Computed values

Task: estimate the r2SCAN result for the 193Ir Mössbauer resonance in LuIrZn<sub>4</sub> (F-43m).
Answer: iridium isomer shift referenced to metallic iridium -1.25 mm/s and quadrupolar splitting for Ir 0.00 mm/s

Q: What does r2SCAN give for the 193Ir Mössbauer resonance in Sr<sub>2</sub>Ir<sub>2</sub>InSi (P4mm)?
A: The iridium isomer shift referenced to metallic iridium is -0.28 mm/s.

Task: estimate the r2SCAN result for the 193Ir Mössbauer spectrum of Y2IrGa8 (P4/mmm).
Answer: iridium isomer shift referenced to metallic iridium 0.02 mm/s

Task: estimate the r2SCAN result for the 193Ir Mössbauer spectrum of Ca2IrZnN (P4/mmm).
Answer: iridium isomer shift referenced to metallic iridium 1.26 mm/s